First-principles data

compound & functional & remark & shortest bond from adsorbate Ta to surface N [Å] & shortest bond from adsorbate Ta to surface Ta [Å] & shortest bond from adsorbate N to surface Ta [Å] & longest Ta-Cl bond length within the adsorbate [Å] & Cl-H bond length within the adsorbate [Å] & Ta-N bond length within the adsorbate [Å] \\
\hline
Ta(HCl)(NH₂)Cl* on the N-terminated ε-TaN(101̄1) surface & rev-vdW-DF2 & some starts fell apart, so it may be short-lived & 1.97 & 2.81 & 2.15 & 2.87 & 1.31 & 2.18 \\